Simulation summary

Mo2Si (I4/mcm), +5.4% shear strain between [100] and [001] | PET-OMAD-S (machine-learned potential) (remark: without LO-TO splitting) | highest zone-center phonon frequency: 483 cm-1